near-interfacial O_i defect in an a-HfO2/a-InGaZn4O7 stack, 1.2 Å into the amorphous HfO2 from interface 1, bonded to 2 O at charge +2, bonded to 2 Hf + 1 Zn at charge -2; HISS (remark: one site in one model; a metastable level in HSE06; its depth differs with its charge; the same calculation in HSE06 missed its lab check); (+2/+1) charge transition level above the VBM of amorphous InGaZn4O7 2.07 eV
N_O with added H near the a-Al2O3/a-InGaZn4O7 interface, 6.4 Å into the amorphous InGaZn4O7 from interface 1; HISS (remark: one site in one model; a metastable level in HSE06; includes a wider rearrangement of the stack; the same calculation in HSE06 missed its lab check); (+1/0) charge transition level above the VBM of amorphous InGaZn4O7 1.02 eV